Computed values

| Compound | Symmetry | Case | measured | Functional | Result |
|---|---|---|---|---|---|
| Sn3TeSe2 | Pnma | - | - | r2SCAN+rVV10 | ρ 6.14 g/cm3; energy above the convex hull of competing phases 17 meV/atom; cohesion energy 3.45 eV per atom |
| α-Zr | P63/mmc | (11-20) surface | Zr (α, P63/mmc): work function 4.05 eV | r2SCAN+D4 | work function φ 3.07 eV |
| MgTiB4 | P6/mmm | - | - | DFT (r2SCAN) | heat of formation -0.64 eV per atom |
| GaHf3Zr3TaO16 | P1 | - | - | DFT (r2SCAN) | bulk modulus B 201 GPa |